Computed values

Compound & Symmetry & Functional & Result \\
\hline
RbZnFe2Br8 & C2/m & HSE06 & sizes of the largest moments within atomic spheres (Fe) 3.95 μB; sizes of the largest moments within atomic spheres (Br) 0.16 μB \\
Ba2ZrTe2S2 & I4/mmm & r²SCAN+rVV10 & bulk over shear modulus 1.88; longitudinal sound speed 4.10 km/s; transverse sound speed 2.29 km/s; mean sound speed 2.55 km/s; Debye temperature 240 K; minimum lattice thermal conductivity 0.48 W/(m K) \\
CuAu3Te2 & R-3m & r²SCAN+rVV10 & elastic constant (C11) 46.4 GPa; elastic constant (C12) 29.8 GPa; elastic constant (C13) 26.6 GPa; elastic constant (C33) 75.4 GPa; elastic constant (C44) 3.4 GPa; elastic constant (C14) 5.8 GPa \\
TiCu6Zn5 & Cmmm & r²SCAN & colour CIELAB (L*) 86; colour CIELAB (a*) -2; colour CIELAB (b*) 2; colour CIELAB (C*) 3 \\
FeRhTeO6 & P4_2nm & r²SCAN+U & mean Bader basin volume (Fe) 7.5 Å³; mean Bader basin volume (Rh) 11.7 Å³; mean Bader basin volume (Te) 8.8 Å³; mean Bader basin volume (O) 11.6 Å³ \\
γ0-lithium zinc silicate & - & r²SCAN & shear modulus 49.0 GPa; Young's modulus 126 GPa; Poisson ratio 0.29; density 3.42 g/cm³; hydrostatic bulk modulus 97.6 GPa; universal anisotropy index 0.18 \\
Y3CTe2 & Immm & r²SCAN+rVV10 & field gradient Vzz (C) 2.44 ×10²¹ V/m²; field gradient's asymmetry (C) 0.08; field gradient Vzz (Te) 9.09 ×10²¹ V/m²; field gradient's asymmetry (Te) 0.32 \\
CaAgGa & C2/m & r²SCAN & absorption of a small sphere in water (400 to 700 nm) 22 μm²/μm³; absorption of a small sphere in water (700 to 1350 nm) 5.1 μm²/μm³ \\